Compound & Space group & System & Functional & Result \\
\hline
tetragonal Fe2MnNi9 & P4/mmm & - & MACE-MPA-0 (machine-learned potential) & shear modulus (Hill average) 101.4 GPa; Young's modulus (Hill average) 260.6 GPa; elastic constant C11 294.6 GPa; elastic constant C12 154.2 GPa; elastic constant C13 155.6 GPa; elastic constant C33 293.0 GPa \\
AlCMo2 MAX phase & P63/mmc & P = 3 GPa & RPBE & density of states within about 0.2 eV of the Fermi level 0.492 states/eV per atom \\